{"compound": "monoclinic AlCaSiN3", "space_group": "Cc, #9", "method": "revPBE", "formation enthalpy [eV per atom]": -1.14}
{"compound": "hexagonal In2SrAs2", "space_group": "P63/mmc, #194", "method": "revTPSS", "formation enthalpy [eV per atom]": -0.62}
{"compound": "orthorhombic PbB4O7", "space_group": "Pmn21, #31", "method": "rVV10", "formation enthalpy [eV per atom]": -2.36, "measured": "formation enthalpy -2858 kJ/mol (298 K)"}
{"compound": "rhombohedral CsIO3", "space_group": "R3m, #160", "method": "r2SCAN meta-GGA", "formation enthalpy [eV per atom]": -1.02, "measured": "CsIO3 (phase not stated): formation enthalpy -526.3 kJ/mol, or -1.091 eV/atom (298 K)"}